First-principles data

Mg14NbGa [P-6m2], neutral Mg vacancy (next to 12 Mg), 32-atom cell by HSE (remark: doubtful: the average over energy may be far from the value at the Fermi level itself, and can even change the other way) => average DOS within approximately ±0.4 eV of the Fermi level 0.338 states/eV per atom
Ca1 Ga4 Pd2 Si2 Sr1 [C2, No. 5] by MS-PBEl (remark: doubtful: this method may have relaxed the cell to another structure than the given one) => average DOS within approximately ±0.4 eV of the Fermi level 0.325 states/eV per atom, E$_{mix}$ (ref. CaPdGa$_2$Si and SrPdGa$_2$Si, both Imm2) 6.526 meV per atom
Ni2 Si2 Zr1 [I4/mmm, No. 139], vanadium incorporated on the Si sublattice, 1 in 10 by vdW-DF-C09 => average DOS within approximately ±0.4 eV of the Fermi level 0.654 states/eV per atom
Zr4AuSnC2 [P-6m2], neutral C vacancy, 32-atom cell by r²SCAN+SOC => average DOS within approximately ±0.4 eV of the Fermi level 0.516 states/eV per atom
Al8 As1 N4 P2 Sb1 [Pm, No. 6] by LDA => average DOS within approximately ±0.4 eV of the Fermi level 0.187 states/eV per atom
Ca1 Ga2 Rh3 [P6/mmm, No. 191], neutral Ga vacancy defect (Vac$_{Ga}$), 36-atom cell by HISS => average DOS within approximately ±0.4 eV of the Fermi level 0.389 states/eV per atom
Ni2 Ta5 Ti1 [P$\bar{4}$m2, No. 115] by GGA-PBEsol => average DOS within approximately ±0.4 eV of the Fermi level 0.799 states/eV per atom, Hill shear modulus 100.8 GPa, polycrystalline Young's modulus (Hill) 260.4 GPa, single-crystal elastic constant C11 420.2 GPa, single-crystal elastic constant C12 103.9 GPa, single-crystal elastic constant C13 106.7 GPa
rock-salt HfN [Fm-3m] by MS1 => average DOS within approximately ±0.4 eV of the Fermi level 0.294 states/eV per atom